| formula | symmetry | system | method | isotropic ¹⁴N hyperfine coupling a [MHz] | axial ¹⁴N hyperfine coupling b (A∥ = a + 2b) [MHz] | quadrupole coupling eQVzz/h of ¹⁴N [MHz] | field-gradient asymmetry η | net spin on the atom (in its Voronoi cell) [electrons] | net s spin on the atom (in its PAW sphere) [electrons] |
|---|---|---|---|---|---|---|---|---|---|
| beta-Si3N4 | P63/m | N on Si's site, charge -2, spin 1/2, about C1 symmetry, nucleus: N with 1 N at 1.42 Å and 2 Si at 1.75 to 1.78 Å, 1.42 Å from the atom with the most spin | HSE06 | 1.60 | 7.54 | 4.14 | 0.80 | 0.139 | 0.002 |